Calculated properties

r²SCAN run on CaLaPd4Ge2 (P-6m2) finished: lattice constant a = 4.369 Å, lattice constant c = 9.735 Å
HSE run on PbTe₂ (No. 205), neutral V_Te, simulation box of 24 atoms finished: calculated widest gap near the Fermi level = 0.707 eV, calculated gap between filled and empty levels = 0.707 eV
HISS run on TaWN2 (Cmc21), (110) surface, 12.2 Å film (remark: doubtful: it includes the strain energy of another functional's geometry) finished: surface energy = 2.3 J/m²
r²SCAN run on Ca3PtAl3Sn2 (P-62m), (10-10) surface, 18.8 Å film finished: work function = 3.3 eV
HSE run on Ti₂V₃Si₄ (No. 14), (010) slab, 6.4 Å thin film finished: work function = 3.8 eV
HSE run on B2 GdAl (No. 221), (110) slab, 7.6 Å thin film finished: net moment = 3.9 μB per atom
r2SCAN+SOC run on Au₃Sn₂Bi (No. 11), (010) slab, 8.4 Å thin film finished: work function = 4.3 eV
GGA-PBEsol run on monoclinic NaSbS₂ (No. 15), (001) slab, 8.5 Å thin film finished: ionization potential = 4.5 eV
GGA-PBEsol run on Sc2FeRuCo4C2 (I4/mmm) finished: net moment = 0.2 μB per atom
PET-MAD-S 1.6 (machine-learned potential) run on CuAu₃ (No. 194) finished: energy of formation = 0.0 eV per atom [experimental value: CuAu3 (phase not stated): formation enthalpy = -16.1 kJ/mol (298 K)]
GGA-PBEsol run on Ba₂ZrRuO₆ (No. 139), H_O, 1 in every 18 substituted finished: substitution energy = 3.2 eV
HSE06+D3 run on HfTiSSe3 (C2/m) finished: calculated smallest direct gap = 0.647 eV
GGA-PBEsol run on Mn₄GeS₈, slab model of the (001) surface, thickness t ≈ 14 Å (ordered-cell indices), Se substitution at the outermost S sites finished: density of states within about 0.2 eV of the Fermi level = 0.449 states/eV per atom, spin polarisation near the Fermi level = 53.17 %, largest spin moment on one atom = 1.216 μB
MVS run on PdAu₄In (No. 12), (100) slab, 4.3 Å thin film (remark: doubtful) finished: density of states within about 0.2 eV of the Fermi level = 0.367 states/eV per atom
GGA-PBEsol run on La2Ni2AsP (P-6m2), neutral Ni vacancy (next to 3 P), 24-atom cell finished: density of states within about 0.4 eV of the Fermi level = 0.555 states/eV per atom
r²SCAN run on InGa₅P₃As₃ (No. 25), neutral P_Ga (next to 3 As and 1 P), simulation box of 24 atoms finished: calculated widest gap near the Fermi level = 0.359 eV, calculated gap between filled and empty levels = 0.000 eV